* TiNi<sub>5</sub>Li<sub>2</sub>O<sub>8</sub> (space group Immm): r2SCAN meta-GGA K<sub>0</sub> 173 GPa
* CsIr3Te8 (space group C2/m): HSE06 hybrid DFT calculated band gap 0.00 eV
* Au<sub>2</sub>ZnO<sub>4</sub> (space group I4<sub>1</sub>/amd): r2SCAN meta-GGA cell volume per atom 14.2 Å3/atom
* Ga<sub>3</sub>Zn<sub>2</sub>N<sub>4</sub> (space group Pbam): HSE06 hybrid DFT calculated minimum direct energy gap 1.56 eV
* TiMnN<sub>2</sub> (space group I-42d): Meep, on r²SCAN with the gap of HSE06 extinction ratio of the wire-grid polariser at a wavelength of 248 nm 24.1 dB, transmission of the wire grid at 248 nm 45 %
* MoGeSi (space group I4mm): r²SCAN, with independent particles thin-film extinction coefficient (k) at λ = 365 nm 3.17, film refractive index at 365 nm 4.99
* CdHg<sub>5</sub>S<sub>6</sub> (space group Cm), (0 1 0)-oriented surface: r2SCAN meta-GGA surface energy 0.24 J/m²
* Po<sub>3</sub>Se<sub>4</sub> (space group C2/c): r²SCAN+rVV10 mass per unit volume 7.73 g cm⁻³, total DOS at the Fermi energy 0.40 per eV per atom
* Bi<sub>3</sub>SrBa<sub>6</sub>F<sub>8</sub> (space group P4/mmm), (1 0 5)-oriented surface: r²SCAN+rVV10 surface energy 0.56 J/m²
* Mg<sub>2</sub>GeO<sub>4</sub> (magnesium orthogermanate) (space group Fd-3m): HSE06 hybrid DFT formation energy -2.42 eV atom⁻¹
* Ni<sub>2</sub>Y<sub>3</sub>B<sub>2</sub>N<sub>3</sub> (space group I4/mmm): r2SCAN meta-GGA K<sub>0</sub> 189 GPa
* ZnHg<sub>2</sub>MgTe<sub>4</sub> (space group I-42m), temperature: 300: Boltzmann equation in r²SCAN+rVV10 average κ<sub>L</sub> at 300 K (BTE, r2SCAN) 1.05 W m⁻¹ K⁻¹, smallest eigenvalue of the κ<sub>L</sub> tensor at 300 K (r2SCAN-BTE) 0.71 W m⁻¹ K⁻¹, max/min LTC anisotropy at 300 K (DFT-r2SCAN + BTE) 1.71, average frequency-normalised phonon linewidth at 300 K (Boltzmann transport, r2SCAN) 4.48 %, coherence fraction κ<sub>C</sub>/(κ<sub>P</sub> + κ<sub>C</sub>) at 300 K from r2SCAN BTE calculations 8.13 %
* Hf<sub>2</sub>Sc<sub>5</sub>N<sub>7</sub> (space group C2/m): r2SCAN meta-GGA cell volume per atom 11.4 Å3/atom
* AgSbTe3 (space group R3m): r²SCAN+D4 cell volume per atom 28.3 Å3/atom
* ScHf2ZrC3N (space group R3m): r2SCAN meta-GGA formation energy -1.27 eV atom⁻¹
* Cr2TiO5 (space group C2/c): r2SCAN meta-GGA first-step gravimetric water uptake from ice, relative to the starting solid 7.8 %